- clinopyroxene magnesium metagermanate (space group C2/c, no. 15), P = 1.5 GPa: PBE reciprocal of the direction-averaged inverse hole effective mass 2.116 m_0
- trigonal magnesium silicon arsenide (MgSiAs2) (space group P3m1, no. 156): SCAN ΔEf -0.21 eV per atom
- rhombohedral In2Ga2AlAs5 (indium gallium aluminum arsenide) (space group R3m, no. 160), (0001)-plane biaxial strain: +2%: PBEsol average volume per atom 25.7 A^3/atom
- orthorhombic SiGe (space group Imm2, no. 44), (001)-plane biaxial strain: +2%: B3PW91 (remark: doubtful: the step to a band edge, which was taken from another method's bands, may not hold here) calculated minimum direct energy gap 1.078 eV